DFT results

[r²SCAN+rVV10] AlN(0001), with OH on three in four of the top Al atoms and H2O on the rest, after adsorbing 2.0 HCl per nm², 1.00 nm² cell (remark: a rebuilt layer, which a real surface needn't reach; from a provisional projection; the polar slab has an unscreened field; the starting surface has a lower form): mean H-N ICOHP (added H bonded to 1 N) = -9.05 eV, mean H-N bond order ICOBI (added H bonded to 1 N) = 0.81